DFT results

With HLE17, we obtain for PbHfN₂ (lead hafnium nitride) (P4/nmm) (at the lattice parameters of BaHfN₂) a m_h* (harmonic average over directions) of 0.456 m0.

Calculations on Ca₄NiS₆ (calcium nickel sulfide) (R3̄c) with r2SCAN yield a m_h* (harmonic average over directions) of 0.660 m0, a polycrystalline shear modulus in the Voigt-Reuss-Hill approximation of 25.54 GPa, a Hill-averaged Young's modulus of 65.37 GPa, an elastic constant C11 of 87.11 GPa and an elastic constant C12 of 37.25 GPa.

With r2SCAN, we obtain for Mg₂GaSbN₄ (Pmn2₁) (remark: doubtful) a m_h* (harmonic average over directions) of 0.739 m0.

With r2SCAN, we obtain for WMo₂Se₆ (tungsten molybdenum selenide) (P6̄m2) (-1.5% biaxial strain parallel to (0001)) (remark: doubtful) a m_h* (harmonic average over directions) of 1.356 m0.

With vdW-DF-cx, we obtain for Li3BiSe4 (I-42m) a m_h* (harmonic average over directions) of 0.433 m0.

With HSE06, we obtain for Na2CN2 (C2/m) (+2% biaxial strain in the (001) plane, other dimensions held) (remark: doubtful) a m_h* (harmonic average over directions) of 2.056 m0.

With PBEsol, we obtain for BeCd₅Te₆ (beryllium cadmium telluride) (P3m1) a m_h* (harmonic average over directions) of 0.211 m0.

Calculations on Sr₂MgTe₃ (strontium magnesium telluride) (P3̄m1) with PBEsol yield a m_h* (harmonic average over directions) of 0.304 m0, a polycrystalline shear modulus in the Voigt-Reuss-Hill approximation of 21.57 GPa, a Hill-averaged Young's modulus of 54.80 GPa, an elastic constant C11 of 64.11 GPa and an elastic constant C12 of 25.69 GPa.

With TASK, we obtain for Al4ZrGeS10 (Amm2) a m_h* (harmonic average over directions) of 0.567 m0.

Calculations on Ba₂OsN₂ (barium osmium nitride) (I4/mmm) with mBEEF yield a m_h* (harmonic average over directions) of 0.434 m0.

Calculations on La₃TiO₄Cl₅ (Pnma) (-3% (100) biaxial strain, out-of-plane dimension fixed) with r2SCAN yield a m_h* (harmonic average over directions) of 0.902 m0, a strain energy E_s of 22.15 meV atom⁻¹ and an avg. in-plane stress (+ = tension) of -6.599 GPa.

With r²SCAN+D3(BJ), we obtain for SiP2O6F2 (P-3) (+0.75% biaxial strain in the (0001) plane) (remark: doubtful) a m_h* (harmonic average over directions) of 2.563 m0.

With r2SCAN, we obtain for CsNa₂VSe₄ (cesium sodium vanadium selenide) (I4̄2m) a m_h* (harmonic average over directions) of 1.177 m0.

With PBEsol, we obtain for MgHfTiO₅ (magnesium hafnium titanium oxide) (Cmc2₁) a m_h* (harmonic average over directions) of 1.054 m0.

With MS-PBEl, we obtain for GeHfO₃ (Pm3̄m) (at p = 6 GPa) (remark: doubtful) a m_h* (harmonic average over directions) of 1.568 m0.

With PBEsol, we obtain for potassium manganese chloride (KMnCl₃) (Pm3̄m) a m_h* (harmonic average over directions) of 0.996 m0 and a max. atomic spin moment m_s of 4.274 Bohr magnetons. Measurements on KMnCl3 (β, Pnma) find an ordered moment of 3.78 μB (for Mn, spiral magnetic structure).

With r2SCAN, we obtain for wurtzite-stannite MgCu₂SiS₄ (-1% biaxial strain parallel to (001)) a m_h* (harmonic average over directions) of 0.914 m0.

With r2SCAN, we obtain for Cd₅Mg₂Se₇ (cadmium magnesium selenide) (R3m) a m_h* (harmonic average over directions) of 0.384 m0.

With r2SCAN, we obtain for ilmenite-type zinc metatitanate (+3% (0001) biaxial strain, out-of-plane dimension fixed) (remark: doubtful) a m_h* (harmonic average over directions) of 1.608 m0.

Calculations on InGaAl₈As₄P₆ (Pm) with WC yield a m_h* (harmonic average over directions) of 0.284 m0.

With PBEsol, we obtain for NaCdCl₃ (sodium cadmium chloride) (R3̄) (remark: doubtful) a m_h* (harmonic average over directions) of 2.039 m0.

Calculations on As₂SnTeSe₄ (P1) (at the lattice parameters of Sb₂SnTeSe₄) with OFR2 yield a m_h* (harmonic average over directions) of 0.881 m0.

With rev-vdW-DF2, we obtain for cyclohexasulfur (sulfur) (at p = 0.5 GPa) a m_h* (harmonic average over directions) of 2.050 m0.

Calculations on Ga₂Y₃N₅ (gallium yttrium nitride) (C2/m) with PBEsol yield a m_h* (harmonic average over directions) of 0.489 m0.

With mBJ, we obtain for BaSrCl₄ (barium strontium chloride) (P4/mmm) (+2.4% biaxial strain parallel to (110)) a m_h* (harmonic average over directions) of 1.422 m0.

Calculations on AlGaN2 (P3m1) (-1.2% uniaxial strain along [11-20]) with PBEsol yield a m_h* (harmonic average over directions) of 0.611 m0, a strain energy E_s of 1.520 meV atom⁻¹ and an axial stress under uniaxial loading (tensile positive) of -3.642 GPa.

With rVV10, we obtain for C6H8FNS2 (P41) a m_h* (harmonic average over directions) of 3.530 m0, a polycrystalline shear modulus in the Voigt-Reuss-Hill approximation of 7.25 GPa, a Hill-averaged Young's modulus of 18.78 GPa, an elastic constant C11 of 22.77 GPa and an elastic constant C12 of 13.97 GPa.

With SG4, we obtain for LiAg2TaSe4 (I-4) a m_h* (harmonic average over directions) of 0.791 m0.

With rSCAN, we obtain for lead metastannate (PbSnO₃) (P4mm) (remark: doubtful) a m_h* (harmonic average over directions) of 0.952 m0.

Calculations on AsSBr (P-1) with vdW-DF (remark: doubtful: the cells may differ in a second way, such as a distortion that only some of them made, so their differences needn't come from the stated change) yield a m_h* (harmonic average over directions) of 1.032 m0.

Calculations on Cd₃Be₂S₅ (cadmium beryllium sulfide) (Imm2) with TASK yield a m_h* (harmonic average over directions) of 0.570 m0.

Calculations on AuIn₃P₂Te₂ (P4̄m2) with TASK (remark: doubtful: the gap is so narrow that the bands may be inverted) yield a m_h* (harmonic average over directions) of 0.081 m0.